DFT results

[HSE06] Ag2AsBaCaP (No. 12) (remark: doubtful: it includes the strain energy of another functional's geometry): energy of mixing from BaCaAg2As2 and BaCaAg2P2 in the P-3m1 structure = 1.894 meV/atom